Computed values

## Sr2ZnO3 in Pnma, V on Zn's site
r²SCAN with HSE06 band edges results
(+1/0) charge transition level below the CBM: 0.21 eV

## zinc-blende Ge0.5Si0.5 in F-43m, B replacing Ge (B_Ge)
DFT-HSE06 results
(0/−1) charge transition level below the CBM: 1.07 eV

## CaTi2O5 in Pbam, Ti on Ca's site
r²SCAN with HSE06 band edges results
remark: further charges may be stable
(+2/+1) charge transition level below the CBM: 0.74 eV

## strontium titanate in Imma, Ti on the Sr site (Ti_Sr)
r²SCAN with HSE06 band edges results
remark: further charges may be stable; By its imaginary polar vibration the perfect crystal would distort at 0 K, and these numbers are for the undistorted form
(+2/+1) charge transition level below the CBM: 0.70 eV

## Ruddlesden-Popper Sr2TiO4 in I4/mmm, Ti on Sr's site
r²SCAN with HSE06 band edges results
remark: further charges may be stable
(+2/+1) charge transition level below the CBM: 0.02 eV

## Ti3O3N2 in Cm, O on the N site (O_N), site 2a at 0.82 0 0.06
DD-RSH-CAM results
remark: further charges may be stable
(+1/0) charge transition level below the CBM: 0.52 eV

## scandium niobate in Pnc2, Cl replacing O (Cl_O), site 4c at 0.19 0.21 0.29
r²SCAN with HSE06 band edges results
remark: further charges may be stable
(+1/0) charge transition level below the CBM: 0.74 eV

## Cd2K3SbO6 in C2/m, W replacing Sb (W_Sb)
r²SCAN with HSE06 band edges results
remark: further charges may be stable
(+1/0) charge transition level below the CBM: 0.35 eV

## chalcopyrite CuAlS2 in I-42d, Gd on Cu's site
r²SCAN with HSE06 band edges results
remark: 4f levels left out
(−1/−2) charge transition level below the CBM: 0.01 eV

## barium zinc niobate in P-3m1, O vacancy (V_O), site 6i at 0.17 0.83 0.68
r²SCAN with HSE06 band edges results
remark: further charges may be stable
(+2/+1) charge transition level below the CBM: 0.61 eV

## Hf3Ba4O10 in I4/mmm, Hf on the Ba site (Hf_Ba), site 4e at 0 0 0.3
r²SCAN with HSE06 band edges results
remark: further charges may be stable
(+2/0) charge transition level below the CBM: 0.57 eV

## coesite (silica), Fe replacing Si (Fe_Si), site 8f at 0.22 0.41 0.46
r²SCAN with HSE06 band edges results
(−1/−2) charge transition level below the CBM: 0.59 eV

## NbO5As in P4/n, F replacing O (F_O), site 2c at 0.25 0.25 0.73
r²SCAN with HSE06 band edges results
remark: further charges may be stable
(+1/0) charge transition level below the CBM: 0.74 eV

## Ti3GeO8 in C222, interstitial H
DD-RSH-CAM results
remark: further charges may be stable
(+1/0) charge transition level below the CBM: 0.90 eV

## double perovskite barium magnesium tungstate in Fm-3m, Co replacing Mg (Co_Mg)
r²SCAN with HSE06 band edges results
remark: further charges may be stable
(0/−1) charge transition level below the CBM: 0.76 eV

## Ruddlesden–Popper Ti2Sr3O7 in I4/mmm, Ti on the Sr site (Ti_Sr), site 4e at 0 0 0.18
DD-RSH-CAM results
remark: further charges may be stable
(+2/+1) charge transition level below the CBM: 0.89 eV